PbSn4GeSi2 in I-4, No. 82 | HISS | energy relative to the composition-weighted average of Sn2GeSi and Sn2PbSi in their I-42d forms: 15.66 meV atom⁻¹